Crystal; Space group; System; Theory; Remark; Result
ThNiAl; P-62m; (10-10) surface, 12.0 Å thick layer; HISS+SOC; -; electron work function 3.04 eV
AlPSiS; -; neutral Si vacancy in a sheet, 48-atom cell; GAM; doubtful; VBM depth below vacuum 5.77 eV
Al6N5As; P31m; -; DFT-r2SCAN; -; theoretical bandgap energy 3.48 eV
tetragonal silver indium sulfide; -; substitutional vanadium on the In site, site fraction 1/10; DFT-PBEsol; -; energy of substitution 0.05 eV
Pt2Ag; I4/mmm; -; DFT-r2SCAN; -; "a-axis length 2.757 Å; lattice parameter c 12.52 Å"
BaMgSnAs2; Cmc2_1; -; PET-OMat-S (machine-learned potential); -; volume 29.2 Å³/atom
TiMo2NbSe8; Pmm2; substitutional P on the Se site (P_Se) (next to 1 Mo and 2 Ti), site fraction 1/16; r2SCAN+rVV10; -; density of states within about 0.4 eV of the Fermi energy 0.447 states/eV per atom
RhSi3As2; P1; substitutional Fe on the Rh site (Fe_Rh) (site 2 of 2), site fraction 1/6; GW (G0W0 from r2SCAN); -; "theoretical largest eigenvalue gap in the neighborhood of the Fermi level 0.732 eV; theoretical HOMO-LUMO energy gap ΔEHL 0.732 eV"
MgScPd4Ga2; R-3m; -; r2SCAN+D3(BJ)-ATM; -; density of states within about 0.4 eV of the Fermi energy 0.418 states/eV per atom
La3Fe2B2N3; I4/mmm; (100) surface, 7.3 Å thick layer; r2SCAN+rVV10; -; surface formation energy 1.71 J m⁻²
palladium sulfate; C2/c; substitutional P on the O site (P_O) (site 2 of 2), site fraction 1/32; WC; doubtful: it includes the strain energy of another functional's geometry; energy of substitution 2.64 eV
TaMoS2Se2; Pmc2_1; neutral vacant S site (Va_S) (next to 1 Mo and 2 Ta), 24-atom supercell, referenced to the pure elements; N12; doubtful: it includes the strain energy of another functional's geometry; ΔEf 3.20 eV